With DFT (PBEsol), we obtain for SbNO (space group Cc) (-0.5% biaxial strain in the (001) plane) (remark: without LO-TO splitting) a highest optical phonon frequency at Γ of 842 cm^-1.

With r2SCAN0, we obtain for tetragonal Ag<sub>2</sub>CdGeTe<sub>4</sub> (space group I-42m, No. 121) a calculated energy band gap of 1.32 eV.